Calculated properties

| Formula | System | Functional | Remark | Domain-wall motion barrier without the defect, for the same wall area [eV] |
|---|---|---|---|---|
| Si in place of Hf paired with a vacancy of O at the 180° domain wall on (010) in polar orthorhombic (Pca21) HfO2 | with the tetragonal pattern kept and the polar layers in register, charge 0, defect at (0, 0, 0) and (0.25, -0.25, 0.25) of the non-polar parent's cell, 3-fold O site, one defect per 53 Å² of wall, wall moving with oxygen staying in its cation tetrahedron | r2SCAN+rVV10 | not checked against measurements | 0.264 |
| Hf-site Sr at the (011) head-to-tail 90° domain boundary in ferroelectric Pca21 HfO2 | b↔c twin, twin operation (a,c,b), charge state -2, defect at (0, 0, 0) in the nonpolar parent cell, wall area 74 Å² per defect, O atoms remain in their cation tetrahedra during wall motion | LDA on r2SCAN+rVV10 geometries | not checked against measurements | 0.088 |
| iron–oxygen vacancy pair (Fe on the Ti site) located at the 180° (110) domain boundary in tetragonal PbTiO3 | a, b of SrTiO3, q = +1, defect at (0.5, 0.5, 0.5)/(0.5, 0.5, 0) of the non-polar parent cell, 91 Å² of wall plane per defect | PBEsol on r2SCAN+rVV10 geometries | not checked against measurements | 0.330 |
| Mg_Ti substitutional defect at the 180° DW on (100) in tetragonal BaTiO3 | strained to match SrTiO3 in a and b, defect carrying charge -2 at (0.5, 0.5, 0.5) in units of the non-polar parent's lattice vectors, sheet density of one defect per 65 Å² of wall, wall translated with a flat profile | HSE06 on r2SCAN+rVV10 geometries | not checked against measurements; may not be converged with the cell's length | 0.435 |